Simulation summary

With r2SCAN meta-GGA, we obtain for MgNNa (No. 40) a density of 2.023 g/cm³, a mean NN distance of 2.059 Å, a unit-cell parameter a of 6.128 Å, a b of 5.870 Å, a length of lattice vector c of 5.596 Å and a mean radius of the first coordination shell around the sodium site of 2.226 Å. With r2SCAN meta-GGA, we obtain for NbPt₂Zn₃ (No. 123) a density of 12.75 g/cm³, a mean NN distance of 2.669 Å, a unit-cell parameter a of 2.888 Å, a length of lattice vector c of 10.61 Å and an average Pt-site bond length (8 nearest neighbors) of 2.644 Å. With r2SCAN meta-GGA, we obtain for AuRbS₂ (No. 47) a density of 5.094 g/cm³, a mean NN distance of 2.639 Å, a unit-cell parameter a of 3.553 Å, a b of 4.695 Å, a length of lattice vector c of 6.772 Å and an average Rb-site bond length (14 nearest neighbors) of 3.665 Å. Calculations on CoPd7 (Fm-3m) with DFT (PBEsol) yield a density of 11.77 g/cm³, a mean NN distance of 2.717 Å, a unit-cell parameter a of 7.684 Å and an average Pd-site bond length (12 nearest neighbors) of 2.717 Å. With r2SCAN meta-GGA, we obtain for Hg₆S₅Se (No. 21) a density of 7.506 g/cm³, a mean NN distance of 2.573 Å, a unit-cell parameter a of 5.972 Å, a b of 17.90 Å, a length of lattice vector c of 5.972 Å and an average Hg-site bond length (4 nearest neighbors) of 2.586 Å. With HSE06 hybrid DFT, we obtain for GeO₅Sr₃ (No. 215) a density of 4.629 g/cm³, a mean NN distance of 2.110 Å, a unit-cell parameter a of 5.302 Å and an average Sr-site bond length (6 nearest neighbors) of 2.571 Å. Calculations on Ba₂CoFeMn₂P₄ (No. 21) with r2SCAN meta-GGA (remark: doubtful: the cells may be in different spin or electronic states, so their differences needn't come from the stated change) yield a density of 5.755 g/cm³, a mean NN distance of 2.424 Å and an average bond length from Fe to its 4 closest atoms of 2.188 Å. Calculations on Al₄P₄SZn (No. 160) with HSE06 hybrid DFT yield a density of 2.677 g/cm³, a mean NN distance of 2.340 Å, a unit-cell parameter a of 3.867 Å, a length of lattice vector c of 47.31 Å and an average Al-site bond length (4 nearest neighbors) of 2.362 Å. Calculations on TaVC2 (Pmmn) with r2SCAN meta-GGA yield a density of 10.46 g/cm³, a mean NN distance of 2.124 Å, a unit-cell parameter a of 3.071 Å, a b of 4.336 Å, a length of lattice vector c of 6.104 Å and an average V-site bond length (6 nearest neighbors) of 2.143 Å. As measured, LiNaS2Zn (P-3m1) has a density of 2.885 g/cm³ (calculated from X-ray cell). With DFT (PBEsol), we obtain for LiNaS₂Zn (No. 156) a density of 2.954 g/cm³, a mean NN distance of 2.429 Å and an average bond length from S to its 4 closest atoms of 2.383 Å. With r2SCAN meta-GGA, we obtain for Ag₂Al₂Ga (No. 164) a density of 6.268 g/cm³, a mean NN distance of 2.590 Å, a unit-cell parameter a of 4.376 Å, a length of lattice vector c of 5.422 Å and an average Ag-site bond length (11 nearest neighbors) of 2.826 Å. With r²SCAN+rVV10, we obtain for PtS₆Sn₂ (No. 164) a density of 5.335 g/cm³, a mean NN distance of 2.509 Å, a unit-cell parameter a of 3.619 Å, a length of lattice vector c of 17.14 Å and an average S-site bond length (3 nearest neighbors) of 2.509 Å. With r2SCAN meta-GGA, we obtain for Ag₃NbS₂Te₂ (No. 35) a density of 5.069 g/cm³, a mean NN distance of 2.504 Å, a unit-cell parameter a of 8.478 Å, a b of 9.157 Å, a length of lattice vector c of 6.210 Å and an average bond length from Te to its 4 closest atoms of 2.748 Å. With r²SCAN+D3(BJ), we obtain for STeV (No. 166) a density of 5.298 g/cm³, a mean NN distance of 2.480 Å, a unit-cell parameter a of 3.461 Å, a length of lattice vector c of 38.18 Å and an average V-site bond length (3 nearest neighbors) of 2.332 Å. Calculations on Nb₅Ta₄ (No. 164) with r2SCAN meta-GGA yield a density of 12.18 g/cm³, a mean NN distance of 2.834 Å, a unit-cell parameter a of 4.680 Å, a length of lattice vector c of 8.539 Å and a mean radius of the first coordination shell around the niobium site of 2.961 Å. With r2SCAN meta-GGA, we obtain for As₂In₄NSb (No. 82) a density of 5.941 g/cm³, a mean NN distance of 2.400 Å, a unit-cell parameter a of 5.956 Å, a length of lattice vector c of 11.74 Å and a mean radius of the first coordination shell around the indium site of 2.216 Å. In the lab, BeNaSb (Ni2In type, P63/mmc) shows a density of 3.71 g/cm³ (directly measured density). With HSE06 hybrid DFT, we obtain for BeNaSb (No. 187) a density of 3.591 g/cm³, a mean NN distance of 2.718 Å, a unit-cell parameter a of 4.126 Å, a length of lattice vector c of 4.822 Å and an average Sb-site bond length (3 nearest neighbors) of 2.382 Å. With r2SCAN meta-GGA, we obtain for Cu₃Ru₃W₂ (No. 38) a density of 13.38 g/cm³, a mean NN distance of 2.567 Å, a unit-cell parameter a of 4.325 Å, a b of 5.488 Å, a length of lattice vector c of 9.008 Å and an average Cu-site bond length (12 nearest neighbors) of 2.659 Å. With r2SCAN meta-GGA, we obtain for Bi₂KMg₂Rb (No. 99) a density of 4.699 g/cm³, a mean NN distance of 3.235 Å, a unit-cell parameter a of 4.932 Å, a length of lattice vector c of 8.588 Å and an average Rb-site bond length (9 nearest neighbors) of 3.833 Å. Calculations on Ba₂H₅Ir (No. 107) with r2SCAN meta-GGA (remark: doubtful: two programs disagree under PBEsol) yield a density of 5.993 g/cm³. With r2SCAN meta-GGA, we obtain for Au3Si (P63/mmc) a density of 14.80 g/cm³ and an average Au-site bond length (12 nearest neighbors) of 2.918 Å. With r2SCAN meta-GGA, we obtain for CsKMg₂P₂ (No. 99) a density of 2.837 g/cm³, a mean NN distance of 2.915 Å, a unit-cell parameter a of 4.469 Å, a length of lattice vector c of 8.281 Å and an average Cs-site bond length (9 nearest neighbors) of 3.710 Å. Calculations on F₆ScY (No. 225) with HSE06 hybrid DFT yield a density of 2.785 g/cm³, a mean NN distance of 2.042 Å, a unit-cell parameter a of 8.393 Å and an average Sc-site bond length (6 nearest neighbors) of 2.024 Å. With r²SCAN+D3(BJ), we obtain for GeO₄Sc₂ (No. 166) a density of 3.780 g/cm³, a mean NN distance of 1.973 Å, a unit-cell parameter a of 3.145 Å, a length of lattice vector c of 34.85 Å and an average O-site bond length (3 nearest neighbors) of 1.978 Å.